Calculated properties

r2SCAN+rVV10 run on Al3Ga5P8 (R3m) finished: average electron effective mass = 0.39 m_e
LDA run on Ga2Li2SeTe3 (C2) (remark: doubtful) finished: average electron effective mass = 0.45 m_e
LDA+U run on FeKO3 (R3) finished: average electron effective mass = 3.25 m_e
r2SCAN+rVV10 run on NOV (I4_1md) finished: average electron effective mass = 0.46 m_e
r2SCAN+rVV10 run on dibarium germanate (Ba2GeO4) (Fddd) finished: average electron effective mass = 0.40 m_e
mBJ run on K2SrMgBi2 (P-4m2) finished: average electron effective mass = 0.17 m_e
PBEsol run on Pb4SeSnTe4 (C2/m) (remark: doubtful: the gap is so narrow that the bands may be inverted) finished: average electron effective mass = 0.11 m_e
LDA run on Cl6Cu2Ti (R3) (remark: doubtful) finished: average electron effective mass = 3.29 m_e
rVV10 run on AsBrS (P2_1/m) finished: average electron effective mass = 0.27 m_e
r2SCAN run on Cd3S3TeZn (Pm) finished: average electron effective mass = 0.15 m_e
optB88-vdW run on CaCs2STe (Ima2) finished: average electron effective mass = 0.32 m_e
PBEsol run on Ba3Ca3S5Se (Cm) (remark: doubtful) finished: average electron effective mass = 0.41 m_e
PBEsol run on Ca4SnTe5 (I4/mmm) finished: average electron effective mass = 0.13 m_e
r2SCAN run on Mg2S3Te2Zn3 (R3m) finished: average electron effective mass = 0.23 m_e
AM05 run on CaF6Pb2 (Immm) finished: average electron effective mass = 0.75 m_e
r2SCAN run on Al2CaO6Sn (R3) finished: average electron effective mass = 0.41 m_e
HSE06+D3(BJ) run on Ca2GeI6 (R-3m) finished: average electron effective mass = 0.35 m_e
r2SCAN+D3(BJ) run on BeHg3S2Se2 (Fmm2) finished: average electron effective mass = 0.07 m_e
PBEsol run on KBaGaO3 (C2/m) finished: average electron effective mass = 0.49 m_e
PBEsol run on CuAu-ordered AlGaN2 finished: average electron effective mass = 0.25 m_e
PBEsol run on AuInSeTe (P1) finished: average electron effective mass = 0.49 m_e
r2SCAN+D3(BJ) run on F2HLa (R3m) (remark: doubtful) finished: average electron effective mass = 6.65 m_e
rVV10 run on Sn2SiGeSe6 (P21) finished: average electron effective mass = 0.78 m_e
PBEsol+D3 run on Cd2Mg2SSe2Te (Amm2) finished: average electron effective mass = 0.14 m_e
r2SCAN run on Na6OTe2 (P-3m1) finished: average electron effective mass = 0.24 m_e
HSE06 run on CdPb2Se5Zn2 (R3m) finished: average electron effective mass = 0.62 m_e
r2SCAN run on Al4AsBi2Sb (I-4) finished: average electron effective mass = 0.07 m_e
r2SCAN run on S2Se2SnZn2 (C2) finished: average electron effective mass = 0.22 m_e
OFR2 run on BaN2Zr (I-42d) (remark: doubtful) finished: average electron effective mass = 0.88 m_e
r2SCAN+rVV10 run on Mo3S5Se (R3) finished: average electron effective mass = 0.74 m_e
HSEsol run on IrMgRuTa (F-43m) finished: average electron effective mass = 0.11 m_e
r2SCAN run on AlCuIn4Te8 (P-42m) (remark: doubtful) finished: average electron effective mass = 0.13 m_e